formula	symmetry	system	method	remark	result
gaseous CH3CF2CH3⁺	-	doublet, cation of: 2,2-difluoropropane	ωB97X-D3(BJ)	-	net Hirshfeld spin on the carbon centre with no bonded hydrogen neighbours 0.21; Hirshfeld spin population on each F atom 0.10
NH<sub>2</sub> on Ir(111) in the presence of preadsorbed EtCp (1.9 ligands/nm²)	-	slab cell with a surface area of 1.61 nm²	RPBE//rev-vdW-DF2	the same calculation in rev-vdW-DF2 missed its lab check on clean surfaces	E<sub>form</sub> using NH<sub>3</sub> gas and H<sub>2</sub> gas as references 0.61 eV
Cu on S's site in free-standing monolayer 2H-WS2	-	-	rev-vdW-DF2	a lower bound, as the guest's own compounds aren't counted; not checked against measurements	formation energy of the neutral defect under W-rich conditions, with μ_Cu referenced to fcc Cu 2.61 eV; formation energy of the neutral defect under S-rich conditions, with μ_Cu referenced to fcc Cu 3.86 eV
isolated neutral Ge–In atom pair	-	lowest-energy state found, with respect to the isolated atoms	scalar-relativistic Hartree-Fock	not checked against measurements	interaction energy at a separation of 0.8 Å 463.9 eV; interaction energy at a separation of 0.9 Å 290.0 eV; interaction energy at a separation of 1 Å 179.2 eV; interaction energy at a separation of 1.1 Å 112.1 eV; interaction energy at a separation of 1.2 Å 71.43 eV; interaction energy at a separation of 1.3 Å 46.45 eV
In-Ga-Zn oxide (amorphous, 4:1:1 metal atomic ratio)	-	O atom (of those within 4 Å) whose 1s level changes most at interstitial H (charge -1)	LAK ΔSCF on r2SCAN geometries	not checked against measurements; a learned potential made the glass; without the cell's charged background, about 0.2 eV higher per unit of positive charge; some sites aren't minima in HSE06; some sites include a lasting rearrangement of the glass; most sites probably have a lower form	average O 1s binding energy shift of 16 sites with respect to the O average in the defect-free film -0.36 eV; minimum ΔE<sub>B</sub>(O 1s) over 16 sites, referenced to the mean for O in the defect-free film -1.07 eV; O 1s core-level binding energy shift relative to the O average in the defect-free film (maximum over 16 sites) 0.36 eV; average O 1s BE shift for the 3 sites with 2 In and 1 Zn nearest neighbors (vs. the O mean in the defect-free film) -0.74 eV; site-averaged O 1s CLS in 4-fold indium coordination (3 sites, site BE minus mean O BE in the defect-free film) -0.13 eV
[Au(NH<sub>3</sub>)(OH)(H<sub>2</sub>O)<sub>2</sub>]²⁺ complex in water	-	S = 0 state in square-planar geometry	ωB97M-V/SMD//B3LYP-D4 with no outer waters	-	Au–NH3 Wiberg bond index 0.53; Au–OH Wiberg bond index 0.62; WBI_min(Au–OH2) 0.28; maximum Au–OH₂ Wiberg bond index 0.30
gaseous SiMe(NMe2)2	-	name: bis(dimethylamido)(methyl)silicon	ωB97M-V//ωB97X-D3(BJ)	-	Si 3p AO contribution to the ionized MO (vertical ionization) 44 %; N 2p AO contribution to the ionized MO (vertical ionization) 20 %; Si 3s AO contribution to the ionized MO (vertical ionization) 15 %; C 2p AO contribution to the ionized MO (vertical ionization) 8 %; H 1s AO contribution to the ionized MO (vertical ionization) 7 %; RMS radius of the vertically ionized orbital 1.9 Å
one In atom on free-standing monolayer 1H-MoS2 with two S vacancies, one in each face and as close as they can be	-	-	HSE06+rVV10 on r2SCAN+rVV10 geometries	the same calculation in r2SCAN+rVV10 missed its lab check	binding energy at the most stable site, relative to the free atom (positive = bound) 2.78 eV; E<sub>TS</sub> (through-sheet penetration, free atom = 0) 0.72 eV; energy relative to an adatom on the pristine sheet at its deepest site -1.30 eV; transition-state energy for passing through the sheet, relative to an adatom on the pristine sheet 2.21 eV
Ta	Im-3m, cubic	P at a substitutional site (P<sub>Ta</sub>)	RPBE + defect scattering theory	-	specific residual resistivity (dilute limit) 5.77 μΩ cm per at.%
gas-phase reaction BF3(NH3) → BF3 + NH3	-	-	ωB97M-V//PBE0-D3(BJ)	this method missed its lab check	bond-breaking enthalpy at 298 K 84.3 kJ/mol; Gibbs free energy change of the reaction at 298 K and 1 bar 41 kJ/mol; Gibbs free energy change of the reaction at 500 K and 1 bar 11 kJ/mol; Gibbs free energy change of the reaction at 700 K and 1 bar -18 kJ/mol
In-Ga-Zn oxide (amorphous, 1:1:2 metal atomic ratio)	-	O atom (bonded to 2 Ga and 2 Zn at 1.84 to 2.27 Å), defect-free quenched configuration #3	r²SCAN	such values missed their lab check; a learned potential made the glass	¹⁷O QCC (C_Q) 5.62 MHz; quadrupolar asymmetry parameter η<sub>Q</sub> 0.28
bare (110) face of molybdenum	-	reaction C6H9* + H2O → hexyne + OH* at a full inhibitor layer of 3-hexyne (bound by hexyne → C6H9* + ½ H2; 3.3 per nm²), 1.54 nm² surface unit cell, gas-phase pressure of 10 Pa	transition-state theory on optB88-vdW//r2SCAN+rVV10	r2SCAN+rVV10 missed its lab check on layers' densities and losses	activation energy of the reaction from the adsorbed state, from the local Arrhenius slope at 250 °C 0.36 eV; log k (base 10, k in s⁻¹) for the surface reaction from the adsorbed state at 250 °C 9.8; common logarithm of the rate coefficient for the reverse process (per second) at 250 °C 4.2; E<sub>A</sub> (Arrhenius) for volatile product desorption at 250 °C 1.88 eV; log10 of the rate coefficient for desorption of the gaseous product in s⁻¹ at 250 °C 1.9; lg of the reactive collision probability at the surface at 250 °C -5.9
CoSi	P213	Mg on Si's site	RPBE + defect scattering theory	not checked against measurements; only the initial slope, as a whole at.% may add far less; may not be converged with the cell's size	specific residual resistivity (dilute limit) 239 μΩ cm per at.%
non-crystalline Ga<sub>2</sub>O<sub>3</sub>	-	O atom (neighbours Ga at 1.86 Å (which has 4 O), Ga at 1.87 Å (5 O), Ga at 1.93 Å (5 O)), defect-free quenched configuration #4	HSE06 ΔSCF on r2SCAN geometries	not checked against measurements; a learned potential made the glass	O 1s chemical shift in binding energy, referenced to the average of all O sites in the defect-free film 0.12 eV
a rearranged form of hydroxylated hexagonal La2O3(0001), with OH, after adsorbing 3.3 HF per nm²	-	1.20 nm² cell	r2SCAN+rVV10	a rebuilt layer, which a real surface needn't reach; from a provisional projection	initial-state average ICOHP of the back bonds to La left unbroken, for surface O that gains 1 added H neighbors -2.97 eV; ⟨ICOHP⟩ of intact O–La backbonds, after modification, surface O with 1 added H -2.32 eV
SiO<sub>2</sub>(101) (α-cristobalite, 4.9 single silanols/nm²)	-	band of the rock of CH3 bonded to Si (2 modes per cell) at the reacting site after the step O-H* + SiMe2(NMe2)2 → O-SiMe(NMe2)2* + CH4, 1.6 nm² per periodic cell	r2SCAN+rVV10	the product may have lower forms	assigned motion's contribution to the vibrational band 56 %
monolayer In<sub>2</sub>S<sub>3</sub> in the α-In<sub>2</sub>Se<sub>3</sub> structure	-	at -4% biaxial strain, uniform polarization reversal at fixed lattice, starting with the fourfold metal below and sixfold above, s is the path length over all atoms	r2SCAN+rVV10	not checked against measurements	energy relative to the start at s = 0.29 Å 2.0 meV per 5-atom cell; energy relative to the start at s = 0.66 Å 4.7 meV per 5-atom cell; energy relative to the start at s = 0.89 Å 2.4 meV per 5-atom cell; energy relative to the start at s = 1.19 Å -11.7 meV per 5-atom cell; energy relative to the start at s = 1.49 Å -41.5 meV per 5-atom cell; energy relative to the start at s = 1.8 Å -86.3 meV per 5-atom cell
isolated slab with 8 metal-atom layers built from bulk P42/nmc Hf<sub>0.5</sub>Zr<sub>0.5</sub>O<sub>2</sub> in the (100) orientation	-	orientation given in the axes of a 3.6 × 3.6 × 5.2 Å cell, Hf planes alternating with Zr planes, 4 H<sub>2</sub>O per surface, in-plane cell area 37 Å²	r2SCAN+rVV10	this method missed its lab check	γ<sub>surf</sub> (mean of both faces, relative to the crystal and free H2O at 0 K) -0.51 J/m2
amorphous TiO2 with 4.1 OH per nm²	-	reaction O-H* + Mo(cht)(CO)3 → O-Mo(CO)3(cht·H)* (Mo(cht)(CO)3 = tricarbonyl(cycloheptatriene)molybdenum), 1.46 nm² cell	rev-vdW-DF2//r2SCAN+rVV10	r2SCAN+rVV10 missed its lab check on barriers; one patch of a glass that a learned potential made	energy barrier with respect to the adsorbed state 0.71 eV; E<sub>TS</sub> relative to the separated reactants -0.17 eV
Cu vacancy on Al-terminated D513 Cu2Al3(0001)	-	ideal, unreconstructed surface	RPBE	the same calculation in r2SCAN missed its lab check on pure metals' adatoms; its lowest form is Al vacancy plus Al on Cu's site; a lower path may exist; another, rearranged cut of this plane is lower; this ideal face wouldn't be stable in equilibrium	energy barrier to migration 1.31 eV; Q (E<sub>f</sub> + E<sub>m</sub>) for the stoichiometric crystal at 300 °C 2.16 eV; migration barrier counted from the lowest metastable state on its path 1.09 eV
In-Ga-Zn oxide (amorphous, 1:3:2 metal atomic ratio)	-	Ga atom (bonded to 4 O at 1.81 to 1.92 Å), defect-free quenched configuration #7	LAK on r2SCAN geometries	such values missed their lab check; a learned potential made the glass	gallium-71 quadrupolar coupling C_Q 19.5 MHz
GaInZnO<sub>4</sub>	R3m, rhombohedral	Ba incorporated on the Ga sublattice (Ba<sub>Ga</sub>), chemical potentials referenced to the elemental phases	HSE06	not checked against measurements	formation energy (E<sub>F</sub> = E<sub>g</sub>/2) 3.04 eV; equilibrium charge state for a mid-gap Fermi level -1 e; formation energy (charge 0, Fermi level at VBM) 3.33 eV; formation energy (charge -1, Fermi level at VBM) 4.56 eV
bare (0001) face of ruthenium	-	reaction [C4H10O3P]H* + MoO2Cl2 → [C4H10O3P]MoOCl2(OH)* at a full inhibitor layer of butylphosphonic acid (bound by BuPO3H2 → PC4H10O3* + ½ H2; 5.7 per nm²), 1.57 nm² surface unit cell, gas-phase pressure of 10 Pa	transition-state theory on rev-vdW-DF2//r2SCAN+rVV10	not checked against measurements; a chelated product may be lower; a product has no bond to the surface, and might desorb; an inhibitor lifts off the surface, over an unknown barrier; an unconfirmed saddle; its electronic state is in doubt; the adsorbed precursor is ionized, so this holds only at about one per cell; the product can fall back, so it assumes a further step that takes 1 s; the reference layer relaxed to a lower form; with estimated vibrations	log10 of the net rate per site in s⁻¹ at 250 °C, ignoring competing reactions -14.7; log10 of the net rate per site in s⁻¹ at 400 °C, ignoring competing reactions -14.4; log10 of the net rate per site in s⁻¹ at 550 °C, ignoring competing reactions -14.3
Cl loss from MoF<sub>5</sub>Cl⁺ to give MoF<sub>5</sub>⁺ in the gas phase	-	-	ωB97M-V//ωB97X-D3(BJ)	not checked against measurements	dissociation energy at 0 K 0.59 eV
otherwise H-saturated 4H-SiC(000-1)	-	reaction NH2* → NH* + H* (decomposition of an adsorbed fragment; the group's H moves to a surface C atom that is two bonds from its site) at two neighbouring top atoms (C-NH2 and bare C), in-plane supercell area 0.98 nm²	rev-vdW-DF2//r2SCAN+rVV10	not checked against measurements	reaction energy (ΔE<sub>rxn</sub>) -0.36 eV
SnNi<sub>2</sub>P	Pnma, orthorhombic	structure optimized with r2SCAN, axes chosen so that a > c > b	GGA-PBEsol	-	ballistic conductance per unit area across the (111) plane 0.578 ×10¹⁵ S/m²
Sn<sub>3</sub>AuNa<sub>2</sub>	P6<sub>3</sub>/mmc, hexagonal	crystal structure from r2SCAN	r2SCAN + SOC + Boltzmann transport with a constant mean free path	the same calculation in r2SCAN missed its lab check; the mean Hall coefficient's sign depends on the scattering that is assumed	ordinary Hall coefficient R<sub>0</sub> at 295 K in a weak field parallel to a (negative for electron-like carriers) -12.9 ×10⁻¹⁰ m³/C; ordinary weak-field Hall coefficient at 295 K with the field along the c axis (negative for electron-like carriers) 14.7 ×10⁻¹⁰ m³/C; orientationally averaged weak-field ordinary Hall coefficient at 295 K -3.70 ×10⁻¹⁰ m³/C
amorphous HfO<sub>2</sub> with 2.5 oxygen atoms per nm² of its clean surface exchanged for fluorine at 2 F per O	-	1.20 nm² slab cell	r2SCAN+rVV10	a rebuilt layer, which a real surface needn't reach; from a provisional projection; one patch of a glass that a learned potential made	ICOHP(F-Hf), mean for added F bonded to 2 Hf -3.73 eV; mean ICOBI per F–Hf bond, added F with 2 Hf neighbors 0.39
amorphous In-Ga-Zn oxide (In:Ga:Zn = 2:3:1)	-	Ga atom (neighbours O at 1.87, 1.88, 1.96 and 2.12 Å; nearest metal Ga at 2.86 Å; 1.92 Å from the defect) with the most spin in its sphere at an O vacancy (charge +1; the missing O was bonded to 1 In and 2 Ga; nearest metals Ga at 1.9 Å, In at 2.6 Å, Ga at 2.8 Å, In at 3.2 Å and Ga at 3.5 Å)	HSE06 on r2SCAN geometries	not checked against measurements; a learned potential made the glass; it may ionize in a larger cell; this method's Ga and In couplings were 30 to 70% too small in two measured radicals; the isotropic part lacks core polarization; this form is never the stable one in HSE06	⁶⁹Ga isotropic hyperfine coupling constant 2017 MHz; ⁶⁹Ga hyperfine tensor principal component with the smallest absolute value 1969 MHz; intermediate-magnitude ⁶⁹Ga A-tensor principal component 1970 MHz; largest-magnitude principal value of the ⁶⁹Ga hyperfine tensor 2110 MHz
SiO<sub>2</sub>/Si(001) interface (model 4)	-	Si dangling bond (backed by three Si, a centre of the Pb family) near the interface, 1.3 Å into the Si from interface 1, total charge 0, reaction: Si• + H2 → Si-H + H	r2SCAN+rVV10	one path at one site in one model; the released atom ends up bonded, not free; the same calculation in HSE06 missed its lab check	forward activation energy 0.53 eV; barrier height for the reverse reaction 0.39 eV; total-energy change from initial to final state 0.14 eV
B substituting for Al at the 180° domain wall on (10-10) in wurtzite AlN	-	IDB*-type zigzag wall, +4% biaxial c-plane strain, defect charge 0, wall area per defect 94 Å², migration under a flat-wall constraint	PBEsol on r2SCAN+rVV10 geometries	not checked against measurements; the path didn't fully converge	migration barrier for the domain-wall step through the defect, easier direction 1.700 eV; activation energy for the domain wall to step through the defect (harder direction) 1.753 eV; maximum cumulative energy rise as the domain wall passes the defect, easier direction 1.827 eV; overall migration barrier of the domain wall past the defect in the harder direction 1.827 eV
the Si vacancy on Si-terminated fluorite CoSi2(311)	-	ideal cut, lowest-energy termination	GGA-PBEsol	the same calculation in r2SCAN missed its lab check on pure metals' adatoms; this ideal face wouldn't be stable in equilibrium	hopping barrier along [0-11] 0.40 eV; Arrhenius activation energy for diffusion (formation + migration) in direction [0-11], stoichiometric material at 300 °C 0.89 eV